Calculations on Pb2Sn2Se3S (No. 139) with LDA yield a density of 7.343 g/cm^3, an average distance from each atom to its closest neighbor of 2.935 Å, an a-axis lattice constant of 5.923 Å, a c-axis lattice parameter of 11.87 Å, a mean separation ⟨d⟩ between sulfur and its 6 closest neighbors of 2.938 Å and a mean separation ⟨d⟩ between selenium and its 6 closest neighbors of 2.973 Å.
Calculations on MgCd4ZnSe6 (No. 6) with BLYP yield a direction-averaged hole mass m_h (harmonic mean) of 0.284 m_0.